Calculated properties

* Nb$_{5}$In$_{3}$ (space group Cmmm): PET-OMAD-S (machine-learned potential) volume 18.6 Å³/atom
* BaSCl (space group C2/m): PET-MAD-S 1.6 (machine-learned potential) volume 29.7 Å³/atom
* NiRu7 (space group P-6m2), -1.5% biaxial strain in the (10-10) plane: GFN1-xTB (tight binding) volume 13.6 Å³/atom
* cubic PuAl$_{3}$: DFT (PBEsol) volume 18.6 Å³/atom